DFT results

At the mBEEF level, CdSnSSe in P$\bar{6}$m2 shows a calculated band gap of 0.29 eV.
According to PET-MAD-S 1.6 (machine-learned potential), Cd$_{3}$Zn$_{5}$O$_{8}$ in P3m1 has a volume of 13.3 Å³/atom.
According to PET-OMat-S (machine-learned potential), Al4As3Sb in P3m1 has a lowest optical phonon at the zone centre (negative if imaginary) of 46.04 cm⁻¹, a mean lattice thermal conductivity at 300 K of 28.47 W/(m K), a lattice thermal conductivity across the c axis at 300 K of 33.74 W/(m K), a lattice thermal conductivity along the c axis at 300 K of 17.93 W/(m K) and a mean lattice thermal conductivity at 300 K with a single isotope of each element of 28.66 W/(m K).
At the PET-OMAD-S (machine-learned potential) level, Mg$_{3}$Hf$_{5}$ZrIn$_{3}$ in P$\bar{1}$ shows a shear modulus (Hill average) of 36.61 GPa, a Young's modulus (Hill average) of 95.64 GPa, a highest zone-centre vibration of the computed cell of 265.3 cm⁻¹, an energy of mixing from MgZr2In and MgHf2In in the P4/mmm structure of -0.787 meV/atom, a Poisson's ratio (Hill average) of 0.306 and a longitudinal speed of sound in a polycrystal of 3.746 km/s.